Crystal, Space group, Case, Functional, Result
Ag₂Cu₃, "R-3m, no. 166", -, PET-OMat-S (machine-learned potential), bulk modulus 114 GPa
CdSnO₃ (cadmium metastannate), "R-3c, no. 167", +1% biaxial strain in the (0001) plane, SevenNet-0+D3(BJ) (machine-learned potential), "energy relative to the unstrained cell 2.575 meV/atom; mean in-plane stress, positive in tension 3.251 GPa"